Calculated properties

r2SCAN meta-GGA run on ScPtSi (space group P-6m2, hexagonal) finished: interband part of Im ε(ω) at a photon energy of 3 eV = 12, interband part of Im ε(ω) at a photon energy of 5 eV = 11
r2SCAN+rVV10 run on BaScSe2 (space group R-3m, rhombohedral) finished: interband part of Im ε(ω) at a photon energy of 0.5 eV = 13, interband part of Im ε(ω) at a photon energy of 0.75 eV = 5.1, interband part of Im ε(ω) at a photon energy of 1 eV = 3.2, interband part of Im ε(ω) at a photon energy of 1.25 eV = 2.6, interband part of Im ε(ω) at a photon energy of 1.5 eV = 1.9, interband part of Im ε(ω) at a photon energy of 2 eV = 0.97